First-principles data

Calculations on the (001) surface plane of cubic Fe (iron) (Fm3̄m) (film thickness 13.6 Å) with DFT (LDA) (remark: doubtful) yield a D(E) averaged from about 0.2 eV below to about 0.2 eV above EF of 1.827 states/eV per atom.
Calculations on the (112̄0) surface plane of trigonal NiCo₂Mo₂Si₄ (P3m1) (film thickness 7.5 Å) with DFT-PBEsol yield a D(E) averaged from about 0.2 eV below to about 0.2 eV above EF of 0.715 states/eV per atom.
Calculations on hexagonal ordered Sn₀.₅Ge₀.₅ (P6₃mc) with rev-vdW-DF2 (remark: doubtful) yield a D(E) averaged from about 0.2 eV below to about 0.2 eV above EF of 0.042 states/eV per atom.
With DFT-PBE, we obtain for the (112̄0) surface plane of rhombohedral NbTiCN (R3m) (film thickness 4.6 Å) a D(E) averaged from about 0.2 eV below to about 0.2 eV above EF of 0.454 states/eV per atom.
Calculations on a (111) film of Ag₃Ni (roughly 9 angstroms thick) with DFT-PBEsol (remark: doubtful) yield a D(E) averaged from about 0.2 eV below to about 0.2 eV above EF of 0.543 states/eV per atom.
Calculations on the (0001) surface plane of trigonal Rh₃Si₂ (P3̄m1) (film thickness 15.1 Å) with DFT-PBEsol yield a D(E) averaged from about 0.2 eV below to about 0.2 eV above EF of 0.452 states/eV per atom.
With DFT-PBEsol, we obtain for the (100) surface of TaNb4Ru5 (C2/m) (19.9 Å film) a D(E) averaged from about 0.2 eV below to about 0.2 eV above EF of 0.663 states/eV per atom.
Calculations on the (010) surface plane of orthorhombic Zn₂NbZr (Amm2) (film thickness 7.9 Å) with optB88-vdW yield a D(E) averaged from about 0.2 eV below to about 0.2 eV above EF of 1.146 states/eV per atom.
Calculations on the (110) surface plane of rock-salt nickel oxide (film thickness 4.3 Å) with rev-vdW-DF2 (remark: doubtful) yield a D(E) averaged from about 0.2 eV below to about 0.2 eV above EF of 0.593 states/eV per atom.
With DFT-PBE, we obtain for the (001) surface plane of rutile iridium oxide (film thickness 4.8 Å) a D(E) averaged from about 0.2 eV below to about 0.2 eV above EF of 1.077 states/eV per atom.
Calculations on a sheet of trigonal VSe₂ (vanadium diselenide) (P3̄m1) (number of layers: 3) with r²SCAN+D3(BJ) yield a D(E) averaged from about 0.2 eV below to about 0.2 eV above EF of 0.776 states/eV per atom.
Calculations on the (010) surface plane of orthorhombic Mo₂WNb₂ (Fmm2) (film thickness 6.8 Å) with DFT-PBEsol yield a D(E) averaged from about 0.2 eV below to about 0.2 eV above EF of 1.018 states/eV per atom.
With WC, we obtain for orthorhombic NiPdSi₂ (Pmn2₁) a D(E) averaged from about 0.2 eV below to about 0.2 eV above EF of 0.289 states/eV per atom.
With DFT-PBEsol, we obtain for the (112̄0) surface plane of theta-tantalum nitride (film thickness 7.3 Å) a D(E) averaged from about 0.2 eV below to about 0.2 eV above EF of 0.539 states/eV per atom.
With DFT-PBE, we obtain for the (112̄0) surface plane of hexagonal Ta₂CSe (P6̄m2) (film thickness 6.4 Å) a D(E) averaged from about 0.2 eV below to about 0.2 eV above EF of 0.505 states/eV per atom.
Calculations on the (100) surface plane of tetragonal GaMnGe (P4/nmm) (film thickness 3.9 Å) with DFT-r2SCAN yield a D(E) averaged from about 0.2 eV below to about 0.2 eV above EF of 0.481 states/eV per atom, a spin polarization ratio near the Fermi energy of -2.40 % and a max. atomic spin moment ms of 3.848 μ_B.